N4ScZr4 in I4/m / DFT (r2SCAN) / real relative permittivity (n² − k²) at 633 nm -11 / imaginary relative permittivity (2nk) at 633 nm 22
Al2Pd8Zr in Immm / DFT (r2SCAN) / real relative permittivity (n² − k²) at 633 nm 0.39 / imaginary relative permittivity (2nk) at 633 nm 24
Ag2PtY in I4/mmm / DFT (r2SCAN) / real relative permittivity (n² − k²) at 633 nm 9.6 / imaginary relative permittivity (2nk) at 633 nm 17
Al3Ca3IrSi2 in P-62m / DFT (r2SCAN) / real relative permittivity (n² − k²) at 633 nm 5.9 / imaginary relative permittivity (2nk) at 633 nm 18
Mg5Pd2Sr in Immm / DFT (r2SCAN) / real relative permittivity (n² − k²) at 633 nm -15 / imaginary relative permittivity (2nk) at 633 nm 7.1
As2MnTi6 in P-62m / DFT (r2SCAN) / real relative permittivity (n² − k²) at 633 nm -2.4 / imaginary relative permittivity (2nk) at 633 nm 22
IrNiSc in Imma / DFT (r2SCAN) / real relative permittivity (n² − k²) at 633 nm -6.8 / imaginary relative permittivity (2nk) at 633 nm 32
HfZrZn2 in Fm-3m / DFT (r2SCAN) / real relative permittivity (n² − k²) at 633 nm 7.4 / imaginary relative permittivity (2nk) at 633 nm 28
LaGa2Al4 in Cmmm / DFT (r2SCAN) / real relative permittivity (n² − k²) at 633 nm -16 / imaginary relative permittivity (2nk) at 633 nm 38
In2LaPd8 in C2/m / DFT (r2SCAN) / real relative permittivity (n² − k²) at 633 nm -2.3 / imaginary relative permittivity (2nk) at 633 nm 19
YZnF6 in Fm-3m / DFT (r2SCAN) / real relative permittivity (n² − k²) at 633 nm 0.70 / imaginary relative permittivity (2nk) at 633 nm 0.11
Mg2Sc2Zn15 in R-3m / DFT (r2SCAN) / real relative permittivity (n² − k²) at 633 nm 3.0 / imaginary relative permittivity (2nk) at 633 nm 32
AuPd2Zn4 in I4/mmm / DFT (r2SCAN) / real relative permittivity (n² − k²) at 633 nm -16 / imaginary relative permittivity (2nk) at 633 nm 8.0
BaMg9Pt2 in I41/amd / DFT (r2SCAN) / real relative permittivity (n² − k²) at 633 nm -13 / imaginary relative permittivity (2nk) at 633 nm 15
CuNiTe4 in C2/m / DFT (r2SCAN) / real relative permittivity (n² − k²) at 633 nm -16 / imaginary relative permittivity (2nk) at 633 nm 18
Ge2MgRh5Y2 in P4/mbm / DFT (r2SCAN) / real relative permittivity (n² − k²) at 633 nm -3.1 / imaginary relative permittivity (2nk) at 633 nm 17
Ca2Pd4Si3Sn in P-4m2 / DFT (r2SCAN) / real relative permittivity (n² − k²) at 633 nm -12 / imaginary relative permittivity (2nk) at 633 nm 12
In4Sn2Bi5 in C2/m / r2SCAN+rVV10 / real relative permittivity (n² − k²) at 633 nm -23 / imaginary relative permittivity (2nk) at 633 nm 25
PdRh2 in P-3m1 / DFT (r2SCAN) / real relative permittivity (n² − k²) at 633 nm -32 / imaginary relative permittivity (2nk) at 633 nm 27
AlGaZn3 in C2/m / DFT (r2SCAN) / real relative permittivity (n² − k²) at 633 nm -39 / imaginary relative permittivity (2nk) at 633 nm 34
S4SnY5 in I4/m / DFT (r2SCAN) / real relative permittivity (n² − k²) at 633 nm 2.5 / imaginary relative permittivity (2nk) at 633 nm 5.2
La2Se5Sn in Pbam / r2SCAN+rVV10 / real relative permittivity (n² − k²) at 633 nm 11 / imaginary relative permittivity (2nk) at 633 nm 5.7
Eu2NH in R-3m / DFT (r2SCAN) / real relative permittivity (n² − k²) at 633 nm 2.5 / imaginary relative permittivity (2nk) at 633 nm 2.0
O6ScSr2Te in R-3 / DFT (r2SCAN) / real relative permittivity (n² − k²) at 633 nm 3.4 / imaginary relative permittivity (2nk) at 633 nm 0.07